Within r2SCAN, wurtzite Al0.67Sc0.33N alloyed with Y at 8.33% of the cation sites ((0001) film, biaxial strain ε = +3%, one Al28Sc16Y4N48 quasirandom cell, lowest-lying unconstrained +P to −P path found, 48 f.u.) (remark: not checked against measurements) is found to have a ferroelectric switching barrier of 33.5 meV per formula unit.
Within detailed balance with unit sticking on RPBE//rev-vdW-DF2, Si3H8 adsorbed on Si/Ti-terminated Ti5Si3(0001) (remark: the same calculation in rev-vdW-DF2 missed its lab check on binding energies; its magnetic state may differ from rev-vdW-DF2's; the program warned about an electronic state) is found to have a log10(k_d/s⁻¹) for desorption at 200 °C of 2.8, a log10(k_d/s⁻¹) for desorption at 300 °C of 5.4 and a log10(k_d/s⁻¹) for desorption at 400 °C of 7.3.
V_O in a-In-Ga-O (In:Ga = 3:1) (avg. of 5 O sites, NN = 4 In) was studied in HSE06 (remark: a learned potential made the glass; not checked against measurements; the RPA puts such levels lower in energy; leaves out sites that trap nothing; some of its traps are shallow in r2SCAN, and may ionise in a larger cell), where its transition level ε(2+/0) measured down from the CBM equals -0.26 eV and its ε(+2/0) below the CBM, with both charge states at the same site equals -0.19 eV.
the reaction CH3O* → CH3* + O* on Ru(10-15) was studied in optB88-vdW//rev-vdW-DF2 (remark: the same calculation in rev-vdW-DF2 missed its lab check), where its activation energy (E_a) relative to the adsorbed reactant state equals 1.42 eV.
The etch step (*O)3Si(NH2) + HCl(g) → (*O)2SiCl(NH2) + *OH (HCl breaking the Si-O back bond) on hydroxylated (101) face of α-cristobalite (SiO2) bearing 4.9 Q³ silanols per nm² (1.63 nm² surface cell) was studied in r2SCAN+rVV10 (remark: not checked against measurements), where its adsorption energy ΔE_ads of the unreacted species (more negative = more strongly bound) equals -0.39 eV, its energy change on forming the product from the separated reactants equals 1.00 eV and its E(product) − E(separated reactants) at the best site found equals 0.04 eV.
Al(CH3)Cl2* on Al-terminated θ-CuAl2(001) was studied in optB88-vdW//rev-vdW-DF2 (remark: the same calculation in rev-vdW-DF2 missed its lab check), where its ΔE_ads (negative for stable adsorption) equals -1.73 eV and its formation energy relative to Al(s), CH4(g), HCl(g) and H2(g) equals -3.51 eV.
Within r2SCAN-D4//ωB97X-D3(BJ), dissociative electron ionisation of an isolated InFCl2 molecule giving neutral InFCl, Cl⁺ and 2 outgoing electrons (remark: not checked against measurements) is found to have an E_th (thermochemical, 0 K) of 16.60 eV.
The reaction HfI4 → HfI3* + I* at a full inhibitor layer of 3-hexyne (bound by hexyne → C6H9* + ½ H2; 2.7 per nm²), less one molecule per cell, on pristine Cu(111) (10 Pa gas pressure, 1.48 nm² cell) was studied in transition-state theory on rev-vdW-DF2//r2SCAN+rVV10 (remark: not checked against measurements; the inhibitors move aside, over an unknown barrier; with estimated vibrations), where its Arrhenius activation energy at 250 °C, relative to the adsorbed state equals 0.12 eV, its log10(k/s⁻¹) from the adsorbed state at 250 °C equals 12.0, its log10 of the reverse rate constant in s⁻¹ at 250 °C equals 8.9 and its log10 of the reaction probability per surface collision at 250 °C equals 0.0.
A Zn atom (bonded to 4 O; 3.59 Å from the defect) at an O vacancy holding one H (charge -1; as H on metal; the missing O was bonded to 2 Ga and 1 Zn; nearest metals Zn at 1.6 Å, Ga at 1.8 Å, Zn at 3.0 Å, Ga at 3.2 Å and Zn at 3.3 Å) in amorphous Ga-Zn mixed oxide with a molar Ga-to-Zn ratio of 1:2 was studied in HSE06 on r2SCAN geometries (remark: such values missed their lab check; a learned potential made the glass; metals trap two of the electrons, and in HSE06 such forms are almost never as stable as charge +1; the sign means little, as η is near 1), where its ⁶⁷Zn C_Q equals 19.4 MHz.
Within PBEsol, C11b MoSi2 (112)[1-10] symmetric tilt grain boundary containing interstitial H (1 solute atom per 0.82 nm²) (remark: not checked against measurements) is found to have a solute-induced change in the work of separation per solute atom in the Rice-Wang model, solute staying where cleavage leaves it (negative = embrittling) of -0.36 eV.
Within rev-vdW-DF2, W/MgO(100) (single adatom, bare surface) (remark: the same calculation in r2SCAN+rVV10 missed its lab check on barriers; assumes that the spin changes freely along the path) is found to have a lowest hopping diffusion barrier of 1.091 eV.
Within r2SCAN-D4//ωB97X-D3(BJ), the gas-phase ion-pair formation e⁻ + NEtMe2 → NMe2⁻ + C2H5⁺ + e⁻ (parent molecule: ethyldimethylamine) (remark: not checked against measurements) is found to have an E_th (thermochemical, 0 K) of 10.73 eV.
Hg on Al's site in alpha-Al2O3 (R-3c) (charge -1, atom: Al with 6 O at 1.91 to 1.92 Å, 3.0 Å from the defect) was studied in HSE06 ΔSCF on r2SCAN geometries (remark: such values missed their lab check, which had only other elements), where its Al 2p core-level shift relative to the perfect crystal equals -0.71 eV.
the oxidative addition Pt(CH3)2(CO)(g) + HCl(g) → PtH(CH3)2Cl(CO)(g) was studied in ωB97M-V//ωB97X-D3(BJ) (remark: this method missed its lab check on transition metals' reaction enthalpies; a species has a lower, rearranged form), where its H(products) − H(reactants) at 298 K equals -45.5 kJ mol⁻¹, its ΔG_rxn (100 °C, 1 bar) equals 7.4 kJ mol⁻¹, its ΔG_rxn (200 °C, 1 bar) equals 21.8 kJ mol⁻¹, its ΔG_rxn (300 °C, 1 bar) equals 36.1 kJ mol⁻¹ and its ΔG_rxn (400 °C, 1 bar) equals 50.3 kJ mol⁻¹.
Within r2SCAN-D4/SMD//B3LYP-D4, hydrolysis of Si(OSiH3)(OH)2–OSiH3 (a cluster mimicking SiO2) at the Si–O bond promoted by H3PO4(aq) (3 additional explicit water molecules, 1 M etchant, associative mechanism) (remark: this method missed its lab check; the change with temperature is unreliable) is found to have a log10 of the pseudo-first-order Eyring rate constant per bond in s⁻¹ at 80 °C and 1 mol/L etchant of 0.2 and a log10 of the pseudo-first-order Eyring rate constant per bond in s⁻¹ at 160 °C and 1 mol/L etchant of 0.2.
Glide on (111) with slip vector 1/2[1-10] in cubic GaP (F-43m, cubic) (shuffle plane, 3% compression along the slip-plane normal, work done against that constant stress included) was studied in HSE06 on r2SCAN geometries (remark: not checked against measurements), where its unstable stacking fault energy γ_usf with relaxation only normal to the slip plane equals 1587 mJ/m².
Within RPBE on r2SCAN+rVV10 geometries, Ca/h-BN free-standing monolayer with a pentagon-heptagon grain boundary, tilt angle 21.8°, homoelemental N-N bonds (one Ca atom) (remark: the same calculation in r2SCAN+rVV10 missed its lab check) is found to have a binding strength at the deepest site, measured from the isolated atom (positive if bound) of 1.87 eV, an energy at the penetration transition state, referenced to the free atom of 2.11 eV, a relative energy of the deepest site (zero: adatom on pristine sheet) of -1.97 eV and a transition-state energy for passing through the sheet, relative to an adatom on the pristine sheet of 2.01 eV.
An O atom (bonded to 1 In, 1 Ga and 1 Zn; 2.77 Å from the defect) at an O vacancy holding two H (charge +2; as one H on metal and a hydroxyl; the missing O was bonded to 2 Ga and 1 Zn; nearest metals Ga at 1.7 Å, Zn at 1.9 Å, Ga at 2.5 Å, Ga at 3.1 Å and In at 3.5 Å) in amorphous In-Ga-Zn-O (In:Ga:Zn = 1:3:2) was studied in HSE06 on r2SCAN geometries (remark: such values missed their lab check; a learned potential made the glass), where its ¹⁷O quadrupole coupling C_Q (eQV_zz/h) equals 3.89 MHz.
Within RPBE//rev-vdW-DF2, Ru(CH3C(CH2)C(CH2)CH2)(CO)3 adsorbed on Ru/Si-terminated CsCl-type RuSi(110) (remark: the same calculation in rev-vdW-DF2 missed its lab check) is found to have a formation energy relative to Ru(s), CH4(g), H2O(g) and H2(g) of 13.10 eV.
Within LDA, tetragonal Hf0.5Zr0.5O2:Y,W (P42/nmc, 12.5% Y and 6.25% W relative to all cations) (unstressed, disorder represented by a single Hf13Zr13Y4W2O64 quasirandom cell) (remark: the same calculation in r2SCAN+rVV10 missed its lab check; the tetragonal cell is distorted, and is tetragonal only on average; the atoms moved further after the cell was relaxed, which leaves some stress) is found to have a mean static k value at fixed strain of 31.7, a smallest principal component of the clamped static dielectric tensor of 24.5, an intermediate principal static κ at fixed strain of 34.7 and a largest principal static dielectric constant at fixed strain of 36.1.
Antimony on the silicon site in β-Si3N4 (P63/m, hexagonal) (charge -1, atom: Sb with 4 N at 2.04 to 2.53 Å, part of the defect) was studied in PBEsol ΔSCF on r2SCAN geometries (remark: such values missed their lab check, which had only other elements), where its ΔE_B(Sb 3d) relative to Sb_Si (q = +1) equals -2.47 eV.
Within r2SCAN+rVV10, single Ru atom on suspended single-layer InSe with one V_Se in the top face (remark: this method missed its lab check) is found to have a binding strength at the deepest site, measured from the isolated atom (positive if bound) of 6.25 eV, an energy at the penetration transition state, referenced to the free atom of -2.08 eV, a relative energy of the deepest site (zero: Ru atom in its bulk) of 0.42 eV, an energy of the penetration transition state referenced to bulk Ru of 4.60 eV, a relative energy of the deepest site (zero: adatom on pristine sheet) of -4.85 eV and a transition-state energy for passing through the sheet, relative to an adatom on the pristine sheet of -0.68 eV.
Within LAK on r2SCAN geometries, InGaZnO4 in the R3m structure with 11.1% Nb occupancy of the Ga positions (dopant density 1.4×10²¹ cm⁻³) (crystalline, separate Ga and Zn layers, periodic dopants (q = 0, site sym. m), undoped r2SCAN cell, w/o SOC) (remark: the same calculation in HSE06 missed its lab check; another form is close in energy, and other methods may prefer it) is found to have a computed bandgap shift upon doping, measured between the host-like band edges of 0.125 eV.
Within harmonic transition-state theory on RPBE//rev-vdW-DF2, the reaction AlBr3* → AlBr2* + Br* on W(110) (remark: a bond is so stretched that an adsorbate may be little more than its pieces) is found to have a log10 of the reverse rate constant in s⁻¹ at 300 °C, per site at unit coverages of 5.5.
Within rev-vdW-DF2//r2SCAN+rVV10, the reaction H(g) + Cl* → HCl(g) (abstraction by a radical) at a surface Si atom on chlorine-covered silicon (001) 2×1 surface (2.36 nm² surface cell) (remark: r2SCAN+rVV10 missed its lab check on barriers) is found to have an activation energy from the adsorbed state of 0.14 eV, a TS energy vs. separated reactants of 0.07 eV, an E_b,rev referenced to the adsorbed products of 0.76 eV and an overall kinetic barrier for reaction and desorption (largest cumulative climb between any state and a later one) of 0.19 eV.
the reaction Nb(N(CH3)2)5(g) + 2 SiH3CH3(g) → NbSi2(s) + 5 CH3NCH2(g) + 9/2 H2(g) + 2 CH4(g) was studied in rev-vdW-DF2 (remark: this method missed its lab check, putting depositions too far uphill), where its ZPE-uncorrected reaction energy (electronic energies only) equals 4.04 eV, its Gibbs free energy of reaction at 200 °C and 1 bar partial pressure of each gas equals -2.39 eV, its Gibbs free energy of reaction at 300 °C and 1 bar partial pressure of each gas equals -3.56 eV and its Gibbs free energy of reaction at 400 °C and 1 bar partial pressure of each gas equals -4.72 eV.
Within r2SCAN-D4//ωB97X-D3(BJ), the gas-phase dissociative electron attachment e⁻ + AsHEt → AsH + C2H5⁻ (remark: not checked against measurements) is found to have an E_th (thermochemical, 0 K) of 2.68 eV.
A silicon vacancy in cubic NiSi2 (Fm-3m, cubic) was studied in RPBE + dilute-defect thermodynamics (remark: the same calculation in r2SCAN missed its lab check on diffusion in compounds; which defect holds an off-stoichiometry is unsure), where its Arrhenius formation energy at 300 °C at exact stoichiometry equals 0.66 eV, its effective defect formation energy E_f,eff from the local Arrhenius slope of concentration at 300 °C, off-stoichiometric with 0.2 at.% excess Ni equals 0.35 eV and its effective defect formation energy E_f,eff from the local Arrhenius slope of concentration at 300 °C, off-stoichiometric with 0.2 at.% excess Si equals 1.01 eV.
Within binary-encounter-Bethe (BEB) theory on Hartree-Fock orbitals with an ωB97M-V threshold, gaseous Si(allyl)H3 (name: (allyl)silane) (remark: not checked against measurements) is found to have a k_ion (Maxwellian electrons, k_BT = 2 eV) of 2.8e-16 m³/s, a k_ion (Maxwellian electrons, k_BT = 3 eV) of 2.3e-15 m³/s, a k_ion (Maxwellian electrons, k_BT = 5 eV) of 1.5e-14 m³/s and a k_ion (Maxwellian electrons, k_BT = 10 eV) of 8e-14 m³/s.
the neon–krypton neutral-atom pair in isolation (lowest-lying state found, unrestricted orbitals) was studied in scalar-relativistic r2SCAN, where its spin-squared expectation value ⟨S²⟩ at 0.15 Å equals 2.00, its spin-squared expectation value ⟨S²⟩ at 0.2 Å equals 2.00, its spin-squared expectation value ⟨S²⟩ at 0.25 Å equals 2.00, its spin-squared expectation value ⟨S²⟩ at 0.3 Å equals 2.00, its spin-squared expectation value ⟨S²⟩ at 0.35 Å equals 0.00 and its spin-squared expectation value ⟨S²⟩ at 0.4 Å equals 0.00.
one Ne atom on free-standing monolayer 1H-WS2 with two S vacancies, one in each face and as close as they can be was studied in HSE06-D3(BJ) on r2SCAN+rVV10 geometries (remark: r2SCAN+rVV10 missed its lab check on the few such cases measured), where its physisorption energy (negative if bound) equals -0.053 eV.
Within LDA on r2SCAN+rVV10 geometries, a vacuum-separated Hf0.5Zr0.5O2 (111) slab containing 6 cation planes and constructed from the non-centrosymmetric orthorhombic structure (space group Pca2_1) (P_s along c, interleaved Hf and Zr atomic layers, H⁺(ads) on the negative surface and OH⁻(ads) on the positive, 1 each per 45 Å² cell) (remark: not checked against measurements; sensitive to the arrangement of H) is found to have a vacuum level of the positively polarized surface relative to the negatively polarized surface of 0.58 eV.